DFT results

- wurtzite aluminum nitride, boron–zirconium complex (B_Al–Zr_Al): PBE0 binding energy (positive if they attract) (B_Al(+1) + Zr_Al(+1) → B_Al–Zr_Al(+2)) -0.15 eV, binding energy (positive if they attract) (B_Al(0) + Zr_Al(+1) → B_Al–Zr_Al(+1)) 0.17 eV, binding energy (positive if they attract) (B_Al(0) + Zr_Al(0) → B_Al–Zr_Al(0)) 0.44 eV, binding energy (positive if they attract) (B_Al(0) + Zr_Al(-1) → B_Al–Zr_Al(-1)) 0.66 eV